First-principles data

According to r2SCAN+SOC, the (101) surface of ScW (P4/nmm) (11.8 Å film) (remark: doubtful: it includes the strain energy of another functional's geometry) has a surface energy γ of 2.13 J m⁻².
At the PET-OMat-S (machine-learned potential) level, a (100)-oriented Co2TmGe2 surface (I4/mmm, No. 139) (3.9 Å thin film) shows a surface energy γ of 1.45 J m⁻².
At the DFT (LDA) level, a (10-10)-oriented Zr6CO2 surface (P-31m, No. 162) (19.5 Å thin film) (remark: doubtful: it includes the strain energy of another functional's geometry) shows a surface energy γ of 1.85 J m⁻².
At the EAM (force field) level, a (101)-oriented Co5Fe surface (P4/mmm, No. 123) (14.3 Å thin film) shows a surface energy γ of 2.18 J m⁻².